First-principles data

HfZrO4 [#7], N at an interstitial site (N_i), polar orthorhombic polymorph, Hf/Zr ordered in alternate (001) layers, net charge +3, local symmetry C1 by DFT-r2SCAN → mean distance from N to 3 O neighbours (for the defect's N) 1.425 Å, net spin moment 0 μB